Bi3Se4 (space group R-3m) / r2SCAN+D4 / magnetic moment: 0.00 μB per atom
Ba3NiTa2O9 (space group P-3m1) / r²SCAN / magnetic moment: 0.00 μB per atom
N₂W (space group P6₄22, No. 181) / HSE / magnetic moment: 0.00 μB per atom
MnFe5Al4 (space group C2/m) / r²SCAN / magnetic moment: 0.00 μB per atom
CaO₄Sr₃ (space group Pm-3m, No. 221) / PBE0 / magnetic moment: 0.00 μB per atom
Pt₂SSe (space group P-4m2, No. 115) / r²SCAN / magnetic moment: 0.00 μB per atom
Bi₂InNbO₇ (space group Pmna, No. 53) / HSE / magnetic moment: 0.00 μB per atom
Rh₃TiZn₂ (space group Cmmm, No. 65) / r2SCAN+rVV10 / magnetic moment: 0.00 μB per atom